Crystal; System; Theory; Remark; Result
aqueous-phase hydrolysis of the Ge-O linkage by water in the Ge(OH)₂F-OGe(OH)₃ cluster representing GeO₂; 3 further explicit waters, in pure water, associative path; ωB97M-V/SMD//B3LYP-D4; this method missed its lab check; "electronic energy of the adduct (third intermediate) referenced to the infinitely separated reactants -58.1 kJ mol⁻¹; E_el(TS4, Ge–O cleavage) − E_el(separated reactants) -44.2 kJ mol⁻¹; electronic energy ΔE of the product complex referenced to the free reactants -54.1 kJ mol⁻¹"
zirconium–oxygen bond rupture by H₂O₂ in water, with the oxygen–oxygen bond preserved, for the Zr(OH)₃–OSi(OH)₃ cluster representing zirconium silicate; 3 further explicit waters, etchant at 1 mol/L, a path on which the metal first binds the new group; ωB97M-V/SMD//B3LYP-D4; "this method missed its lab check; includes the metal's uptake of water; the metal may hold too few waters; forms with a further bridge, which can be much lower, were left out"; "electronic energy of the third intermediate relative to the separated reactants (with the bond whole and a new group other than water on the metal) -102.1 kJ/mol; E_el(TS4, Zr–O cleavage) − E_el(separated reactants) -88.9 kJ mol⁻¹; electronic energy ΔE of the product complex referenced to the free reactants -99.5 kJ mol⁻¹"